First-principles data

We ran vdW-DF-cx on wolframite-type ScTaO₄ (space group P2/c) (ε_[010] = -2%, uniaxial) and found that its volume is 11.5 Å³/atom.